Calculated properties

With HSE06 on r²SCAN geometries, we obtain for an O atom (bonded to 1 In and 2 Ga; to 2 In and 2 Ga without the defect; 2.57 Å from the defect) at an O vacancy with one H 2.5 Å away (charge +1; as H on metal; the missing O was bonded to 3 Ga; the metals nearest to the vacant site are Ga at 1.8 Å, Ga at 2.2 Å, Ga at 2.3 Å, Zn at 2.8 Å and Ga at 3.1 Å) in amorphous InGaZnO_x (In/Ga/Zn molar ratio 1/4/1) (remark: such values missed their lab check; a learned potential made the glass) a ¹⁷O quadrupolar coupling constant C_Q of 4.21 MHz.
With r²SCAN molecular dynamics, we obtain for one impact of a neutral 5 eV F atom on clean Si(100)-p(2×2) with buckled dimers (at normal incidence, aiming point 0.1 Å from the highest Si atom, line of incidence 0.10 Å from surface Si and 1.82 Å from Si at a depth of 1.4 Å, substrate at 0 K) (remark: the total energy wasn't well conserved; one trajectory, not a mean) a kinetic energy of the atoms remaining in or on the target in the last MD frame (324 fs) of 3.25 eV, a potential energy change at the end of the simulation (324 fs) of 0.17 eV and an E_diss (damping into the surrounding solid, end of the 324 fs run) of 1.58 eV.
Calculations on the complex formed by a nitrogen substitutional and a sulfur substitutional in C (carbon) (Fd-3m) (charge +2, spin 1/2, about C3v symmetry, nucleus: C with 4 C at 1.52 to 1.55 Å, 4.26 Å from the atom with the most spin, mean of 3 alike) with hybrid DFT (HSE06) yield an isotropic ¹³C hyperfine coupling constant of 15.8 MHz, an anisotropic ¹³C HFC A_aniso (A∥ = A_iso + 2A_aniso) of 2.20 MHz, a N↑ − N↓ in the atom's Voronoi cell of 0.019 electrons, a l = 0 projected spin population in the atom's PAW sphere of 0.002 electrons and an integrated p spin density inside the atomic PAW sphere of 0.009 electrons.
With DFT (r2SCAN), we obtain for a Ga atom (with a share of the trapped electrons; neighbours O at 1.82, 1.85, 1.90 and 1.91 Å; nearest metal Ga at 2.80 Å; 2.4 Å from the defect) at an O vacancy (charge 0; the missing O was bonded to 3 Ga; nearest metals Ga at 1.5 Å, Ga at 1.8 Å, Ga at 2.4 Å, Zn at 3.2 Å and Ga at 3.5 Å) in amorphous gallium-zinc oxide (5:1 Ga:Zn) (remark: a learned potential made the glass) an excess s-electron population in the atomic sphere over that of the same atom in the absence of the defect of 0.08.
With a mean-field microkinetic model on RPBE//rev-vdW-DF2 (worse than guessing on published processes), we obtain for W deposition on an W(110) substrate by thermal ALD with sequential exposures to WOCl₄ and then N₂H₄ (doses: 10 Pa for 2 s then 100 Pa for 10 s, with 5 s purges) (remark: this model missed its lab check; saturation is unsure, as dense layers rebuild the surface; no growth of W; that may be false, as this functional puts deposition too far uphill) a net W atom uptake per ALD cycle at 100 °C of 0.00 atoms/nm², a net W atom uptake per ALD cycle at 200 °C of 0.00 atoms/nm² and a net W atom uptake per ALD cycle at 300 °C of 0.00 atoms/nm².
Calculations on As on Ga's site with added H near the interface of Al2O3 on cation-terminated In0.5Ga0.5As(001) (9.3 Å inside In₀.₅Ga₀.₅As from interface 2, where its bottom cation-terminated (001) surface meets Al₂O₃) with HISS (remark: one site in one model; the passivant doesn't stay bonded at the defect; not checked against measurements) yield a reaction energy ΔE of passivation by atom exchange with H₂ molecules, for a Fermi level in the middle of the In₀.₅Ga₀.₅As band gap (ΔE < 0 if exothermic) of 0.07 eV.
With RPBE//r²SCAN+rVV10, we obtain for the reaction O-H* + HfCp(NMe2)3 → O-Hf(C5H5)(NMe2)2* + HNMe2 (first ligand exchange) on hydroxylated monoclinic ZrO2(-111), with 4.5 bridging OH per nm² (1.33 nm² cell) (remark: not checked against measurements) a reaction energy after byproduct desorption, relative to the separated reactants of -0.18 eV, a reaction energy from separated reactants to separated products at the most favorable site found of -0.23 eV, a reaction energy from isolated reactants to adsorbed products (before desorption) of 0.50 eV and an E_des of the gas-phase product of -0.68 eV.
Calculations on the reaction 1/2 [RhCl(CO)2]2(g) + 1/2 H2O2(g) → Rh(s) + 2 CO(g) + 1/2 O2(g) + HCl(g) with r²SCAN+rVV10//rev-vdW-DF2 (remark: this method missed its lab check, putting depositions too far uphill) yield a ZPE-uncorrected reaction energy (electronic energies only) of 2.48 eV, a ΔG at 200 °C with each gas at 1 bar of 0.62 eV, a ΔG at 300 °C with each gas at 1 bar of 0.28 eV and a ΔG at 400 °C with each gas at 1 bar of -0.06 eV.
Calculations on a C atom (bonded to H and 2 C; one of 5 alike) of intact adsorbed aniline on (0001) face of alpha-phase Al₂O₃, hydroxylated to 5.1 terminally bound and 5.1 bridge-bonded OH per nm² (θ = 0.73 nm⁻²) with PBEsol ΔSCF on r²SCAN+rVV10 geometries (remark: at best metastable, as a reacted form is lower; a bond of the surface opens) yield a C 1s binding energy (referenced to the vacuum level of the adsorbate-free surface, calibrated to one measured line) of 291.20 eV.
With DFT (r2SCAN), we obtain for a Ga atom (bonded to 4 O; 3.18 Å from the defect) at an O vacancy (charge +2; the missing O was bonded to 3 In; nearest metals In at 2.1 Å, In at 2.2 Å, In at 2.4 Å, Ga at 3.2 Å and In at 3.3 Å) in InGaZnO₄ with an amorphous structure (remark: not checked against measurements; a learned potential made the glass; without the cell's charged background, about 0.2 eV higher per unit of positive charge; with the core hole its sign may differ) an initial-state Ga 1s binding energy relative to the average for gallium in the defect-free film of 0.06 eV and an initial-state Ga 1s core-level binding energy shift relative to the same atom in the defect-free structure of 0.18 eV.
With G0W0@ωB97X-D3(BJ)//ωB97X-D3(BJ), we obtain for gaseous MnI(CO)3 (name: tricarbonyliodomanganese) (remark: not checked against measurements; a ground state's spin is unsure) an ionization energy of occupied level 1, counted from the highest, degenerate levels grouped of 9.2 eV, an ionization energy of occupied level 2, counted from the highest, degenerate levels grouped of 9.3 eV, an ionization energy of occupied level 3, counted from the highest, degenerate levels grouped of 9.8 eV, an ionization energy of occupied level 4, counted from the highest, degenerate levels grouped of 10.9 eV, an ionization energy of occupied level 5, counted from the highest, degenerate levels grouped of 15.2 eV and an ionization energy of occupied level 6, counted from the highest, degenerate levels grouped of 16.4 eV.
Calculations on Ba/W co-substituted Pca2₁ Hf₀.₅Zr₀.₅O₂ (Ba on 6.25% of cation sites, W on 6.25% of cation sites) (fully relaxed, single Hf₁₄Zr₁₄Ba₂W₂O₆₄ SQS) with r²SCAN+rVV10 (remark: not checked against measurements) yield a mean high-frequency relative permittivity of 4.96.